Computed values

CaZnGe (P63/mmc), (11-20) surface, 6.4 Å film | DFT-HSE06 | vacuum work function: 4.1 eV
As3 Ca2 Pd6 (P31m, trigonal) | DFT (LDA) | density of states within about 0.4 eV of the Fermi energy: 0.369 states/eV per atom
Al2 Ni1 Ta1, (110)-oriented film, roughly 8 angstroms thick, using the ordered phase's crystallographic axes | DFT-PBEsol | density of states within about 0.2 eV of the Fermi energy: 0.508 states/eV per atom
Ca2 Co1 O6 Te1 (P2<sub>1</sub>/c, monoclinic), Ca<sub>Co</sub> (q = 0), 40-atom simulation cell | DFT-HSE06 | average displacement of first-nearest-neighbor atoms away from the defect site: 0.092 Å | displacement d<sub>max</sub> of the most displaced host atom: 0.128 Å
Al4 Cu1 Mo1 (P4/mmm, tetragonal), Mn<sub>Cu</sub>, substituted fraction x = 1/4 | r²SCAN+rVV10 | density of states within about 0.4 eV of the Fermi energy: 0.497 states/eV per atom | spin polarization ratio near the Fermi energy: -6.33 % | net spin magnetisation per cell: 4.871 μB | maximum local spin moment: 3.211 μB
Cu1 Sc5 Zn4(110) (P4/mmm, tetragonal), 9.3 Å thick film | DFT-HSE06 | density of states within about 0.2 eV of the Fermi energy: 0.766 states/eV per atom
CsHF (C2/m) | PBE0 | calculated widest DOS gap near the Fermi level E<sub>F</sub>: 8.095 eV | calculated HOMO-LUMO gap: 8.095 eV
In<sub>2</sub>S<sub>3</sub> (diindium trisulfide) (R-3c, rhombohedral), (11-20) surface, 13.1 Å thick film | DFT-r2SCAN | calculated VBM–CBM gap: 0.8 eV; vs experimental value: bulk In2S3 (β, I41/amd): band gap 2.0 eV
Ta8Al (I4/mmm), neutral Ta vacancy (next to 1 Al and 13 Ta), 27-atom cell | DFT-r2SCAN | density of states within about 0.4 eV of the Fermi energy: 0.906 states/eV per atom
I1 N2 Sr2 (C2/c, monoclinic), P<sub>N</sub>, substituted fraction x = 1/12 | DFT-PBEsol | ΔE<sub>sub</sub>: 0.4 eV
Al1 Mg7 (I4/mmm, tetragonal), Mg<sub>i</sub> (q = 0), 40-atom simulation cell | TPSS | density of states within about 0.4 eV of the Fermi energy: 0.416 states/eV per atom
Ba1 Ge4 Rh6 (P-6m2, hexagonal), Ge<sub>i</sub> (q = 0), 33-atom simulation cell | DFT-HSE06 | density of states within about 0.4 eV of the Fermi energy: 0.272 states/eV per atom
full-Heusler TiFe<sub>2</sub>Si(110), 8.0 Å thick film | DFT-r2SCAN | average distance from each atom to its closest neighbor: 2.395 Å | extent of the slab's atomic coordinates along the surface normal: 6.151 Å | shortest interatomic contact: 2.348 Å
Rh2 Sc1 Si1 (I4/mmm, tetragonal) | PET-OMAD-S (machine-learned potential) | modulus of rigidity (Hill average): 70.23 GPa | E<sub>Hill</sub>: 187.9 GPa | single-crystal elastic constant C11: 254.4 GPa | single-crystal elastic constant C12: 172.4 GPa | single-crystal elastic constant C13: 158.8 GPa | single-crystal elastic constant C33: 249.6 GPa
F5 Sr1 Ti1 (C2/c, monoclinic), Zr<sub>Ti</sub>, substituted fraction x = 1/4 | DFT-r2SCAN (remark: doubtful) | ΔE<sub>sub</sub>: 0.0 eV
Mo2 Ni11 Pd1 Zn2 (I4/mmm, tetragonal) | PET-OMat-S (machine-learned potential) | bulk modulus B: 192 GPa